Computed values

monoclinic Zr2SSe2Te (Pm)
functional: HSE06+D3(BJ)
volume: 25 Å³/atom

Ag2CO3 (P21/m), at 12 GPa
functional: PBEsol
elastic Debye temperature: 301.3 K

orthorhombic NbHfTaC3 (Imm2)
functional: PET-OMAD-S (machine-learned potential)
bulk modulus: 272 GPa

orthorhombic Fr2SeS2 (Cmc2_1)
functional: r2SCAN
mean electron effective mass: 0.62 m_e

monoclinic KNa2POS3 (Cm), (001) plane strained biaxially by +4.5%
functional: r2SCAN
longest distance from O to its first shell of neighbours: 1.531 Å
strain normal to the (001) plane: -7.986 %

tetragonal Ag2HgSnS4 (I-42m)
functional: LAK
theoretical smallest direct gap: 0.574 eV
lab value: Ag2HgSnS4 (wurtzite-stannite, Pmn21): band gap 1.32 eV

thortveitite-type scandium pyrogermanate (C2/m)
functional: PBEsol
volume: 12 Å³/atom

triclinic AsF4 (P1), pressure: 4.5 GPa
functional: HSE06+D3(BJ)
volume: 12 Å³/atom